First-principles data

Calculations on an O interstitial adjacent to a monovacancy (O_i–Va_Si) in diamond cubic Si (charge +1, spin 1/2, about C2v symmetry, nucleus: Si with 4 Si at 2.33 to 2.38 Å, 2.33 Å from the atom with the most spin, mean of 2 alike) with PBEsol on HSE06 geometries (remark: another electronic state than HSE06's; the isotropic part lacks core polarization) yield an A_iso(²⁹Si) of 2.02 MHz and an anisotropic ²⁹Si hyperfine constant b (A∥ = a + 2b) of 0.41 MHz.